DFT results

LDA on r2SCAN+rVV10 geometries run on vacuum-separated ZrO₂ (101) slab containing 6 cation planes and constructed from the tetragonal structure (space group P42/nmc), indices referred to a 3.6 × 3.6 × 5.2 Å cell, clean surfaces, 1 Zn substituting for Zr and 1 O vacancy per 45 Å² surface cell, dopants in the top cation layer (remark: the same calculation in r2SCAN+rVV10 missed its lab check; the doped film is only metastable; the doped film is only metastable with the dopants in the middle; includes a rearrangement of a face with the dopants in the middle) finished: segregation energy relative to the film midplane, with E_seg < 0 meaning segregation is favourable = -1.398 eV per Zn